According to LAK on r2SCAN geometries, a Ga atom (bonded to 4 O; 3.89 Å from the defect) at interstitial H (charge -1; as H on metal; nearest metals Zn at 1.7 Å, In at 2.1 Å, Zn at 2.9 Å, Ga at 3.0 Å and In at 3.2 Å) in am-InGaZnO4 (remark: such values missed their lab check; a learned potential made the glass; usually not the lowest form at this charge; includes a lasting rearrangement of the glass) has a quadrupole coupling C_Q of ⁷¹Ga of 9.3 MHz.